Simulation summary

PBE+D3(BJ) gives Al6S3Se2Te (Cm) an average nearest-neighbor distance at the 4-coordinate Al site of 2.457 Å. PBE gives Al4B3P7 (Cm) an average nearest-neighbor distance at the 4-coordinate Al site of 2.347 Å. PBEsol predicts that AlGaN2 (Cm) has an average nearest-neighbor distance at the 4-coordinate Al site of 1.899 Å. PBE gives Al2AsIn4P5 (Pm) an average nearest-neighbor distance at the 4-coordinate Al site of 2.424 Å. r²SCAN+D3(BJ) gives Al4SSe3 (Cm) an average nearest-neighbor distance at the 4-coordinate Al site of 2.448 Å. PBE gives Al4PAs2Sb (Pm) an average nearest-neighbor distance at the 4-coordinate Al site of 2.513 Å. PBE gives AlGa4PAs4 (Cm) an average nearest-neighbor distance at the 4-coordinate Al site of 2.473 Å. PBEsol predicts that Al4P3As (Cm) has an average nearest-neighbor distance at the 4-coordinate Al site of 2.391 Å. PBEsol gives Al3As4Ga3P2 (Cm) an average nearest-neighbor distance at the 4-coordinate Al site of 2.425 Å.